At the DFT-r2SCAN level, Mg at the Σ5 (310)[001] symmetric tilt grain boundary in bcc W (1.26 solute atoms per nm²) (remark: this method missed its lab check) shows a lowest segregation energy E_seg,min with respect to the most stable solute site in bulk W (negative if bound) of -0.29 eV.